First-principles data

Task: estimate the DFT-HSE06 result for Sc₄La₃BiO₁₂ (P1, No. 1) (remark: doubtful: it includes the strain energy of another functional's geometry).
Answer: mixing enthalpy with respect to Cc ScBiO₃ and Cc ScLaO₃ 5.192 meV per atom